Simulation summary

Q: What does hybrid DFT (HSE06) give for Ga7PbO9F7 [P2]?
A: The computed energy gap is 3.2 eV.

Task: estimate the hybrid DFT (HSE06) result for MgInAl2AsSe4 [P1].
Answer: computed energy gap 2.7 eV

Task: estimate the DD-r2SCANH with spin-orbit coupling result for Be3CdTe4 [P-43m].
Answer: computed energy gap 2.7 eV

Task: estimate the DFT (r2SCAN) result for Ga11Cs27Te10 [P3].
Answer: computed energy gap 0.9 eV

Q: What does hybrid DFT (HSE06) give for Ni5Zn3GaAs [Cm]?
A: The computed energy gap is 0.0 eV.

Task: estimate the hybrid DFT (HSE06) result for HgCaO2 [P63/mmc].
Answer: computed energy gap 3.8 eV

Q: What does HSE06+D3 give for PtTeO3 [Pnma]?
A: The computed energy gap is 2.5 eV.

Task: estimate the DFT (r2SCAN) result for Cr3K2S6 [C2/m].
Answer: computed energy gap 0.0 eV